Calculated properties

1. single Ti adatom on a free-standing pristine 1T-HfS2 monolayer, landing site, 48 atoms in the sheet supercell: r2SCAN+rVV10 HOMO energy relative to the vacuum level on the atom's side -4.75 eV, energy of the lowest unoccupied state referenced to the atom-side vacuum level -4.60 eV
2. amorphous InGaZnO4, Ga atom (bonded to 5 O; 3.90 Å from the defect) at an O vacancy (charge 0; the missing O was bonded to 2 Ga and 1 Zn; nearest metals Ga at 1.4 Å, Ga at 1.5 Å, Zn at 2.8 Å, In at 2.9 Å and In at 3.4 Å): HSE06 on r2SCAN geometries (remark: such values missed their lab check; a learned potential made the glass; includes a lasting rearrangement of the glass) ⁷¹Ga QCC (C_Q) -16.6 MHz
3. •Si≡Si3 defect near the HfO2/Si(001) interface, 0.6 Å into the Si from interface 1, the upper (001) face of Si against HfO2, total charge +1, reaction: among the atoms of Si-H + H on an anion, a step that breaks Si-H and O-H and forms Si-H and O-H: r²SCAN (remark: one path at one site in one model; the end is hardly a minimum; the end differs between HSE06 and r2SCAN; the same calculation in HSE06 missed its lab check) energy of the final state with respect to the bare neutral dangling bond, a free H2 molecule and a hole at the silicon valence band maximum 0.30 eV
4. As1 Nb1 (I4_1md, No. 109), freestanding 1.18-nm-thick (001)-oriented thin film, asymmetric slab of 8 atomic layers, ordered Cl adlayer (8.3 atoms/nm²) on the Nb-terminated top surface, 300 K, transport along the higher-conductivity in-plane <100> direction: r²SCAN (remark: not checked against measurements) ballistic conductance per unit width for a Fermi level shift of -0.2 eV 8.68 G₀/nm, ballistic conductance per unit width for a Fermi level shift of -0.1 eV 8.31 G₀/nm, ballistic conductance per unit width for a Fermi level shift of +0.1 eV 5.99 G₀/nm, ballistic conductance per unit width for a Fermi level shift of +0.2 eV 3.74 G₀/nm
5. gas-phase reaction MoF6 + Si(OH)(NH2)3 → Mo(OSi(NH2)3)F5 + HF, second reactant: a molecular model of a silanol on nitride; surface modeled: silicon nitride: transition-state theory with Eckart tunneling on ωB97M-V//ωB97X-D3(BJ) (remark: not checked against measurements) log10 P_rxn (per collision, T = 100 °C, high-pressure limit) -11.2, log10 P_rxn (per collision, T = 200 °C, high-pressure limit) -10.1, log10 P_rxn (per collision, T = 300 °C, high-pressure limit) -9.4, log10 P_rxn (per collision, T = 400 °C, high-pressure limit) -9.0
6. aqueous ligand substitution [CoF3(H2O)3] + F⁻ → [CoF4(H2O)2]⁻ + H2O: ωB97M-V/SMD//B3LYP-D4 with 12 explicit outer waters (remark: this method missed its lab check; the method's mean absolute error on like measurements is 1.8 log units) log10 of the complex formation constant at 25 °C -2.0, standard-state reaction Gibbs free energy (25 °C) 11.3 kJ/mol
7. reaction B2H6(g) → 2 B(s) + 3 H2(g): RPBE//rev-vdW-DF2 (remark: not checked against measurements) ΔE_elec of reaction 0.27 eV, thermodynamic driving force as ΔG of reaction at 200 °C, each gas at 1 bar -1.01 eV, thermodynamic driving force as ΔG of reaction at 300 °C, each gas at 1 bar -1.21 eV, thermodynamic driving force as ΔG of reaction at 400 °C, each gas at 1 bar -1.42 eV
8. acetylacetone (enol) adsorbed on bare rutile TiO2(110), coverage 0.87 per nm², reacted: split into C5H7O2 (on Ti) and H (on O), 1 O-H bond opened: ωB97M-V//r2SCAN+rVV10 (remark: depends on the slab's thickness; other products may be lower) reaction energy for chemisorption from the gas, with reaction at the surface (negative = exothermic) -2.44 eV
9. gas-phase reaction S(NEt2)2 → S(NHEt)(NEt2) + C2H4: ωB97M(2)//PBE0-D3(BJ) (remark: not checked against measurements) molar enthalpy of reaction, Δ_rH_m, at 298 K 80.7 kJ/mol
10. an isolated pair of neutral Te and Lu atoms, lowest electronic state found, head-on collision, by centre-of-mass energy: scalar-relativistic r2SCAN (remark: not checked against measurements) closest-approach distance at 1000 eV 0.737 Å, closest-approach distance at 3000 eV 0.543 Å
11. substrate-free Hf0.5Zr0.5O2 film 6 cation layers thick, cut parallel to the (101) plane of the tetragonal P42/nmc crystal, indexed on a 3.6 × 3.6 × 5.2 Å cell, Hf and Zr in alternate planes, bare, doped with 1 Ge for Hf per 45 Å² cell, dopants in the middle layers: one-shot HSE06 on r2SCAN+rVV10 orbitals and geometries (remark: not checked against measurements) ΔE_sol(Ge) (rutile GeO2 in, monoclinic HfO2 out) 0.104 eV per Ge
12. AlN (wurtzite), Gd content 33.3% of cation sites, (0001) film, -2% biaxial strain, Al32Gd16N48 SQS cell, homogeneous polarization switching via the h-BN-like structure: r2SCAN+rVV10 (remark: this method missed its lab check; real films switch at far lower fields) theoretical intrinsic coercivity from the steepest slope of the polarization-reversal path, forward 42.9 MV/cm, intrinsic E_c from the steepest slope of the path (backward) 41.5 MV/cm
13. pristine (10-10) facet of β-phase Si3N4, surface Si atom (bonded to 4 N; 0.6 Å below the surface's top heavy atom; one of 3 alike): r2SCAN+rVV10 length of the shortest silicon–nitrogen bond 1.67 Å, maximum Si–N bond length 2.11 Å
14. dissociation of SiHBr* into SiBr* and H* on Si-terminated hexagonal MoSi2(10-11): RPBE//rev-vdW-DF2 (remark: not checked against measurements) reaction energy with each species adsorbed separately -0.52 eV
15. amorphous In-Ga-Zn oxide (In:Ga:Zn = 2:1:1), Ga atom (neighbours O at 1.83, 1.87 and 1.92 Å; H at 1.60 Å; nearest metal In at 2.97 Å; 1.6 Å from the defect) at an O vacancy holding one H (charge +1; as H on metal; the missing O was bonded to 1 In, 1 Ga and 1 Zn; nearest metals Ga at 1.8 Å, In at 2.3 Å, Zn at 2.6 Å, Ga at 3.3 Å and Zn at 3.5 Å): HSE06 ΔSCF on r2SCAN geometries (remark: not checked against measurements; a learned potential made the glass; without the cell's charged background, about 0.2 eV higher per unit of positive charge) core-electron binding energy shift ΔCEBE of Ga 2p from the Ga mean in the defect-free film 0.36 eV
16. clean monoclinic HfO2(001) surface, etch step ClF3(g) → ClF (near the surface, with no covalent bond to it) + F (on 1 Hf and 1 O) + F (on 2 Hf) (ClF3 breaking its Cl-F bond), surface unit cell of 1.06 nm²: HSE06-D3(BJ)//r2SCAN+rVV10 (remark: not checked against measurements; the surface is metastable, as it has a lower form) energy change from the separated reactants to the product -2.50 eV